Crystal  Case  Method  Fe-O distance at the transition state (a bond that the reaction forms) [Å]  H-O distance at the transition state (a bond that the reaction forms, shorter of two) [Å]  H-O distance at the transition state (a bond that the reaction forms, longer of two) [Å]  O-H distance at the transition state (a bond that the reaction breaks, shorter of two) [Å]  O-H distance at the transition state (a bond that the reaction breaks, longer of two) [Å]  Fe-O distance at the transition state (a bond that the reaction breaks, shorter of two) [Å]
alpha-cristobalite SiO2 (101) surface, single silanol coverage 4.9 /nm²  reaction O-Fe(acac)2* + H2O → O-Fe(OH)(acac)* + Hacac (co-reactant's ligand exchange; following O-H* + Fe(acac)3 → O-Fe(acac)2* + Hacac; the grafted Fe is bonded to one O of the surface), surface supercell of 1.63 nm²  r2SCAN+rVV10  2.04  1.10  1.16  1.28  1.33  2.03